We ran HSE06 on a $\mathrm{Zn_{Au}}$ center in hexagonal AuInSn [P6$_{3}$mc] (1 out of 8) and found that its substitutional energy is 0.57 eV. We ran r2SCAN+rVV10 on a (1 0 0) slab of monoclinic ordered Mn$_{2}$Ga$_{0.5}$Al$_{2.5}$ [C2/m] (5.9 Å thick layer) and found that its E$_{vac}$ − E$_{F}$ is 4.40 eV. When the (110) surface of Ti2NbC [C2/m] (10.3 Å film) is calculated with r2SCAN, the average nearest-neighbor distance is 2.185 Å, the vertical distance between the film's topmost and bottommost nuclei is 9.541 Å and the minimum atomic pair distance r$_{min}$ is 2.020 Å. When Ti4SnBiN2 [P-6m2] is calculated with PBEsol, the second-order elastic constant C$_{33}$ is 233.8 GPa, the second-order elastic constant C$_{44}$ is 75.34 GPa, the Poisson's ratio (Voigt–Reuss–Hill average) is 0.286, the polycrystalline P-wave velocity is 5.573 km s⁻¹, the polycrystalline shear wave velocity is 3.048 km s⁻¹ and the θ$_{D}$ from elastic constants is 413.8 K. When vanadium at the Sn position in a sheet of Hf$_{2}$SnSe$_{6}$ (1 out of 4) is calculated with r2SCAN+rVV10 (remark: doubtful: it includes the strain energy of another functional's geometry), the substitutional energy is -1.13 eV. When Ca2AuO2Br [R-3m] is calculated with MGGAC, the calculated E$_{g}$ is 3.25 eV. We ran HSE06 on a (11$\bar{2}$0) slab of rhombohedral KTbS$_{2}$ [R$\bar{3}$m] (4.0 Å thick layer) and found that its net magnetization is 1.50 Bohr magnetons per atom. We ran HSE06 on a (1 1 0) slab of tetragonal Sc$_{2}$RuPd [P4/mmm] (6.8 Å thick layer) (remark: doubtful: it includes the strain energy of another functional's geometry) and found that its E$_{surf}$ is 1.88 J/m². When a $\mathrm{Bi_{As}}$ center (9-fold site) in hexagonal SrRh$_{6}$As$_{4}$ [P$\bar{6}$m2] (1 out of 12) is calculated with r2SCAN, the length of lattice vector a is 7.307 Å, the c is 3.860 Å, the mean distance between the dopant and its 9 nearest neighbours is 2.681 Å and the atomic volume change ΔΩ/Ω$_{0}$ is 2.454 %. When a $\mathrm{Nb_{Si}}$ center in orthorhombic Cu$_{2}$HgSiSe$_{4}$ [Pmn2$_{1}$] (1 out of 4) is calculated with PBEsol, the total magnetic moment per cell is 0.926 μ_B and the maximum local spin moment is 0.428 μ_B. We ran PBEsol on the (110) surface of SrCa2Al [P4mm] (8.2 Å film) and found that its density of states within about 0.2 eV of the Fermi energy is 0.956 states/eV per atom. When the (11-20) surface of HfAuIn [P-6m2] (11.7 Å film) is calculated with r2SCAN+rVV10, the density of states within about 0.2 eV of the Fermi energy is 0.682 states/eV per atom. When a $\mathrm{Ag_{V}}$ center in B2 VRu [Pm$\bar{3}$m] (1 out of 16) is calculated with HSE06, the density of states within about 0.4 eV of the Fermi energy is 0.746 states/eV per atom. When tetragonal SrAgGe$_{3}$ [I4mm] is calculated with MS-B86bl (remark: doubtful: it includes the strain energy of another functional's geometry), the E$_{form}$ is -0.33 eV per atom. We ran PBEsol on a $\mathrm{C_{O}}$ center (site 3 of 4) in tetragonal Ba$_{2}$LaCu$_{3}$O$_{7}$ (La-123) [P4mm] (1 out of 28) and found that its substitutional energy is 6.66 eV. When monoclinic TaNbAsP [Cm] is calculated with BLYP, the density of states within about 0.4 eV of the Fermi energy is 0.247 states/eV per atom. When rhombohedral Ti$_{2}$CuAl$_{4}$ [R3m] is calculated with r2SCAN, the volume per atom is 15.6 Å^3/atom. When a neutral W vacancy in Ta5W [Cmmm] (24-atom cell) is calculated with TM, the density of states within about 0.4 eV of the Fermi energy is 1.144 states/eV per atom. We ran optB88-vdW on a $\mathrm{Cd_{Zn}}$ center (12-fold site) in cubic Ti$_{3}$Zn$_{3}$N [Fd$\bar{3}$m] (1 out of 12) and found that its density of states within about 0.4 eV of the Fermi energy is 0.732 states/eV per atom. When a $\mathrm{Ir_{Co}}$ center in tetragonal CoNi [I4$_{1}$/amd] (1 out of 16) is calculated with PBEsol, the density of states within about 0.4 eV of the Fermi energy is 1.187 states/eV per atom, the DOS spin polarization near E$_{F}$ is -61.17 %, the total magnetic moment per cell is 35.8 μ_B and the maximum local spin moment is 1.789 μ_B. When a (0 1 0) slab of orthorhombic CaBi$_{2}$O$_{4}$ [Fdd2] (8.9 Å thick layer) is calculated with r2SCAN, the electron affinity (EA) is 2.42 eV. We ran r2SCAN on a (11$\bar{2}$0) slab of rhombohedral IrRhCoNi [R3m] (7.9 Å thick layer) (remark: doubtful) and found that its E$_{vac}$ − E$_{F}$ is 4.52 eV. When a $\mathrm{Cu_{Au}}$ (q = 0) center in tetragonal Pd$_{5}$Au$_{2}$Cu [I4/mmm] (32 atoms/cell) is calculated with r2SCAN+SOC, the density of states within about 0.4 eV of the Fermi energy is 0.947 states/eV per atom. We ran rVV10 on a free-standing 2D crystal of monoclinic AgCuS$_{6}$ [C2/m] (1L) and found that its density of states within about 0.2 eV of the Fermi energy is 0.379 states/eV per atom.